Computed values

We ran PBEsol on Si: silicon with 1 Cu and 1 Li added, in charge state +1, structure 8d0639 and found that its energy from the start is -0.92 eV.

When WSe2: monolayer WSe2 with 3 Si added and 2 Se removed, structure d34c9e is calculated with PBEsol, the energy from the start is 1.36 eV.